Simulation summary

Formula & Space group & System & Method & Result \\
\hline
CGd$_2$N$_2$O$_2$ & #164 & under biaxial strain of +0.75% in the (0001) plane & DD-RSH-CAM & maximum site-projected spin moment 6.984 μB \\
CuMo$_3$ & #223 & - & r2SCAN & volume per atom 14.6 Å³ per atom \\
GeN$_8$Si$_2$Sn$_3$ & #8 & under an applied pressure of 2.5 GPa & r2SCAN & longest Ge bond length in the first coordination shell 2.126 Å; ΔV/V -1.075 % \\
Ge$_2$Mn$_2$Tm & #139 & under biaxial strain of +1.5% in the (110) plane & SevenNet-0 (machine-learned potential) & strain energy 4.564 meV atom⁻¹; mean in-plane normal stress in the tension-positive convention 2.882 GPa \\